Zn4BeS3Te2 (R3m) by HSE06 → ΔHf -0.71 eV per atom